Simulation summary

gas-phase dissociative ionization e⁻ + NbHEt4 → NbHEt3 + C2H5⁺ + 2 e⁻
functional: r2SCAN-D4//ωB97X-D3(BJ)
remark: not checked against measurements
thermochemical threshold energy at 0 K: 10.08 eV

the gas-phase abstraction Si(CH3)3(N(CH3)2) + NH2 → Si(CH3)3(N(CH2)(CH3)) + NH3
functional: PBE0-D3(BJ)//ωB97X-D3(BJ)
remark: the same calculation in ωB97M-V missed its lab check on activation energies
activation enthalpy at 298 K (from separated reactants, doublet path): -9.3 kJ/mol

HfO2:Sn (Pca2₁, Sn on 6.25% of cation sites), (111) thin film, in-plane biaxial strain 0%, one Hf30Sn2O64 quasirandom supercell, homogeneous ferroelectric switching with the path passing through the tetragonal polymorph
functional: DFT (LDA)
remark: not checked against measurements
switching barrier: 76.8 meV per formula unit
energy of the reversed state relative to the start, with the dopants left in place: 0.6 meV per formula unit
spontaneous polarization (half the charge switched along c): 55.6 μC/cm²

the aqueous cleavage of the Si-O bond of SiF3-OSiH3 (a cluster model of SiO2) by F⁻, 1 further explicit water, etchant at 1 mol/L, associative path
functional: ωB97M-V/C-PCM//B3LYP-D4
remark: this method missed its lab check; with so few waters the separated reactants lie too high, so the etchant seems too reactive
Gibbs energy of the fourth transition state relative to the separated reactants (Si-O breaks, 25 °C): -34.6 kJ/mol
Gibbs energy of the product complex relative to the separated reactants (25 °C): -67.3 kJ/mol